DFT results

We ran WC on a (001) thin film of CeSbTe (about 9 Å thick, with sulfur in place of the outermost tellurium) and found that its vacuum work function is 4.04 eV.